First-principles data

Crystal, Space group, System, Functional, Remark, Result
Ni6Sc4SiGe, "P-3m1, #164", -, HSE06, doubtful: it includes the strain energy of another functional's geometry, energy of formation -0.71 eV/atom
CaRhBi2, P4/nmm, -, MACE-MPA-0 (machine-learned potential), -, lowest optical phonon at the zone centre (negative if imaginary) 26.09 cm⁻¹
delafossite InCuO2, -, -, MGGAC, -, theoretical widest gap near the Fermi level 0.701 eV; theoretical gap between filled and empty levels 0.701 eV
(101) CoNb2 surface, "I4/mcm, #140", 9.6 Å thick film, HISS+SOC, -, theoretical band gap 0.00 eV
(110) RuPu surface, "Pm-3m, #221", 14.1 Å thick film, r²SCAN, doubtful, net moment 2.17 μB/atom
Y2O2BrI, "P4mm, #99", -, HSE06+D3, -, lattice constant a 3.865 Å; lattice constant c 9.013 Å; density 5.139 g/cm³; mean distance to the nearest neighbour 2.570 Å; mean spacing of the layers 9.013 Å
ZrTi2Fe3, P4/mmm, -, BEEF-vdW, doubtful: it includes the strain energy of another functional's geometry, energy of formation -0.29 eV/atom
PdPtNi2Ge2, P4mm, -, GGA-PBEsol, -, density of states within about 0.4 eV of the Fermi level 0.244 states/eV per atom
LaRhSi2, C2/c, "Ba substituting for La, 1 in 8", r2SCAN+SOC, -, density of states within about 0.4 eV of the Fermi level 0.511 states/eV per atom
AlCo2Si2, "P-3m1, #164", "gold on the aluminum site, substitution level 1/6", r2SCAN+rVV10, -, density of states within about 0.4 eV of the Fermi level 0.370 states/eV per atom
Ru2ZrBa3O9, "P6_3/mmc, #194", "silver on the ruthenium site, substitution level 1/4", GGA-PBEsol, -, density of states within about 0.4 eV of the Fermi level 0.489 states/eV per atom
MoVTa4, -, "(110) slab, ~9 Å thick, outermost V replaced by Cr", HSE06, -, work function 4.76 eV
Cu5Pd6Ta, "Cmmm, #65", -, r²SCAN, -, volume 13.7 Å³/atom
Sc3P, Pnma, -, HSE06, -, theoretical band gap 0.00 eV
FeLa, "R-3m, #166", -, GGA-PBEsol, -, lattice constant a 3.942 Å; lattice constant c 21.26 Å; density 6.783 g/cm³; mean distance to the nearest neighbour 2.613 Å; shortest distance between two atoms 2.276 Å
AlB3N4, "P-43m, #215", "neutral aluminum-site vacancy, 64-atom supercell, elemental reference states", LDA, doubtful: it includes the strain energy of another functional's geometry, defect formation energy 7.23 eV